Simulation summary

PW91 gives Y2AlGaO6 (space group R-3) (remark: doubtful: the cell and its end members may not have kept one structure) a mixing energy relative to YAlO3 and YGaO3 in the R-3c structure of 2.407 meV/atom.